First-principles data

When Ga2Se3 (Cc) is measured, the band gap is 1.98 eV (β, 300 K, indirect, optical absorption).
Q: What does M06-HF give for monoclinic gallium(III) selenide?
A: The calculated band gap is 7.20 eV.